First-principles data

We ran r2SCAN on Na₂HgS₂ (space group Ibam, no. 72) and found that its density is 4.28 g/cm³, its energy above competing phases is 89 meV/atom and its cohesive energy is 2.55 eV/atom.
We ran PBEsol on CaDyS₂ (space group Fd3̄m, no. 227) and found that its density is 5.27 g/cm³ and its states at Fermi level is 0.33 per eV per atom.
We ran r2SCAN on CsRh₂PbBi (space group I4mm, no. 107) and found that its density is 8.42 g/cm³, its cohesive energy is 3.60 eV/atom and its states at Fermi level is 0.246 per eV per atom.
We ran r2SCAN on Ir₄GaGe₃ (space group Pm, no. 6) and found that its density is 13.96 g/cm³, its energy above competing phases is 37 meV/atom, its cohesive energy is 5.70 eV/atom and its states at Fermi level is 0.48 per eV per atom.
We ran r2SCAN+rVV10 on Na2LaPdBi4 (space group P4/nmm) and found that its density is 8.55 g/cm³, its energy above competing phases is 6 meV/atom, its cohesive energy is 3.24 eV/atom and its states at Fermi level is 0.47 per eV per atom.
When Ca₂HfN₂H (space group P3̄m1, no. 164) is calculated with r2SCAN, the density is 5.86 g/cm³, the energy above competing phases is 91 meV/atom, the cohesive energy is 5.03 eV/atom and the states at Fermi level is 0.25 per eV per atom.
We ran r2SCAN+rVV10 on ordered SnI₁.₅Br₀.₅ (space group P2₁/m, no. 11) and found that its density is 5.12 g/cm³, its energy above competing phases is 23 meV/atom and its cohesive energy is 2.71 eV/atom.
When YAgSi (space group P6̄m2, no. 187) is calculated with r2SCAN, the density is 6.04 g/cm³, the energy above competing phases is 94 meV/atom and the states at Fermi level is 0.47 per eV per atom.
When cesium lithium molybdate (space group F4̄3m, no. 216) is calculated with r2SCAN+rVV10, the density is 3.40 g/cm³ and the cohesive energy is 5.15 eV/atom.
Measurements on ScNiSi3 (Amm2) find a density of 4.09 g/cm³ (measured density). We ran r2SCAN+rVV10 on ScNiSi₃ (space group Cmmm, no. 65) and found that its density is 4.16 g/cm³, its cohesive energy is 5.37 eV/atom and its states at Fermi level is 0.241 per eV per atom.
When BaPt₂In₂ (space group I4/mmm, no. 139) is calculated with r2SCAN+rVV10, the density is 10.53 g/cm³, the energy above competing phases is 12 meV/atom, the cohesive energy is 4.72 eV/atom and the states at Fermi level is 0.56 per eV per atom.
Experimentally, Na3AlH6 (P21/c) has a density of 1.455 g/cm³. When sodium aluminum hexahydride (space group P2₁/c, no. 14) is calculated with r2SCAN+rVV10, the density is 1.53 g/cm³, the energy above competing phases is -12 meV/atom and the cohesive energy is 2.39 eV/atom.
We ran r2SCAN+rVV10 on Sb₂SiS₂F₆ (space group C2, no. 5) and found that its density is 3.68 g/cm³, its energy above competing phases is 55 meV/atom and its cohesive energy is 4.18 eV/atom.
When MgB₈O₆ (space group C2/m, no. 12) is calculated with r2SCAN, the density is 2.67 g/cm³, the energy above competing phases is 241 meV/atom and the cohesive energy is 6.22 eV/atom.
When LiSrBi (space group P6₃/mmc, no. 194) is calculated with r2SCAN+rVV10, the density is 5.76 g/cm³, the energy above competing phases is 12 meV/atom and the cohesive energy is 3.04 eV/atom.
When Mg₂ZnP₂ (space group P3m1, no. 156) is calculated with r2SCAN, the density is 3.19 g/cm³, the energy above competing phases is 15 meV/atom and the cohesive energy is 2.97 eV/atom.
We ran r2SCAN+U on LiMoF6 (space group P-1) and found that its density is 3.53 g/cm³ and its energy above competing phases is -26 meV/atom.
When cadmium hafnate (space group R3c, no. 161) is calculated with r2SCAN, the density is 8.82 g/cm³, the energy above competing phases is 19 meV/atom and the cohesive energy is 5.96 eV/atom.
When Rb(AsF₃)(BF₄) (space group P2₁3, no. 198) is calculated with r2SCAN, the density is 3.11 g/cm³, the energy above competing phases is 18 meV/atom and the cohesive energy is 4.44 eV/atom.
When NaSiPS (space group I2₁2₁2₁, no. 24) is calculated with r2SCAN, the density is 2.22 g/cm³, the energy above competing phases is 107 meV/atom and the cohesive energy is 3.70 eV/atom.
When Ra₃SnSeS₃ (space group R3m, no. 160) is calculated with r2SCAN+rVV10, the density is 5.73 g/cm³, the energy above competing phases is 27 meV/atom and the cohesive energy is 4.39 eV/atom.
When B₂SO₆ (space group Ibam, no. 72) is calculated with r2SCAN+rVV10, the density is 2.92 g/cm³, the energy above competing phases is 30 meV/atom and the cohesive energy is 5.61 eV/atom.
When LiLa₃O₂N₂ (space group Cm, no. 8) is calculated with r2SCAN, the density is 5.82 g/cm³, the energy above competing phases is 68 meV/atom and the cohesive energy is 5.79 eV/atom.
When kyanite-type Al2GeO5 (space group P-1) is calculated with r2SCAN, the density is 4.43 g/cm³, the energy above competing phases is -12 meV/atom and the cohesive energy is 5.92 eV/atom.